HfO8TiZr2 (Pmm2, no. 25) was studied in PBE, where its volume equals 11 Å^3/atom.